Computed values

We ran HSE on a substitutional arsenic impurity at the copper site (As_Cu) in cubic Cu₃N (1 out of 24) and found that its calculated HOMO-LUMO gap is 0.000 eV.

We ran PET-OMat-S (machine-learned potential) on ZrNiSi (P4/nmm) and found that its lowest optical phonon frequency at Γ (imaginary shown as negative) is 139.6 cm^-1.

When the (100) surface of WTi₃Mo₂C₆ (C2/m) (13.7 Å thick layer) is calculated with optB88-vdW, the E_vac − EF is 4.21 eV.

When a freestanding sheet of CaSn₂Br₆ (C2/m) (2L) is calculated with r2SCAN-L, the CBM effective mass is 0.48 m₀.

We ran r²SCAN on the (101) surface of Zr₃NbCu₂ (P4/mmm) (9.3 Å thick layer) and found that its E_vac − EF is 3.63 eV.

When a neutral boron interstitial (Bᵢ) in Mn₃AuN (Pm3̄m) (35 atoms per supercell) is calculated with GGA-PBEsol (remark: not the ground state), the DOS within ~0.4 eV of EF is 0.762 states/eV per atom, the spin polarization around the Fermi energy is -6.97 %, the total spin magnetic moment of the cell is 62.32 μB and the highest spin magnetic moment among all atomic sites is 2.880 μB.

When a neutral Cu-on-Si antisite (next to 4 Ir and 1 Si) in Sr2Ir2CuSi3 (Amm2) (32-atom cell) is calculated with HSE, the DOS within ~0.4 eV of EF is 0.304 states/eV per atom.

We ran r²SCAN on BaCuTe2 (P4/nmm) and found that its DOS within ~0.4 eV of EF is 0.299 states/eV per atom.

When a neutral Pd-on-Pt antisite (4-fold site) in Ca2Pt3PdGe4 (P-4m2) (30-atom cell) is calculated with r2SCAN+D3(BJ)+SOC, the DOS within ~0.4 eV of EF is 0.428 states/eV per atom.

When Mg₈Ag₆Sn (R3̄) is calculated with DFT-LDA, the DOS within ~0.4 eV of EF is 0.331 states/eV per atom.

We ran r²SCAN on a (001) film of NiFe2Se4 (about 10 Å thick, with S for the outermost Se) (remark: doubtful) and found that its net magnetization is 0.65 μB/atom.

We ran GGA-PBEsol on Ga₃AlP₂As₂ (Fmm2) and found that its atomic volume is 21.4 Å³ per atom.

When a freestanding sheet of YClBr₂ (C2/m) (3L) is calculated with HISS, the calculated lowest direct band-gap energy E_dir is 5.785 eV.

We ran HSE on K₂AuBr₅ (I4mm) and found that its a-axis lattice constant is 7.862 angstrom, its c is 8.953 angstrom, its density is 4.049 g/cm3, its mean NN distance is 2.827 angstrom and its Au–neighbour distance averaged over the 4 closest atoms is 2.469 angstrom.

We ran r²SCAN on Hf₂Ti₂C₃N (R3̄m) and found that its DOS within ~0.2 eV of EF is 0.224 states/eV per atom.

When a substitutional bromine impurity at the oxygen site (Br_O) in 2H-YCuO₂ (P6₃/mmc) (1 out of 16) is calculated with DSH (remark: doubtful), the calculated largest eigenvalue gap in the neighborhood of the Fermi level is 2.148 eV. Experimentally, undoped YCuO2 (phase not stated) has an optical gap of 3.5 eV.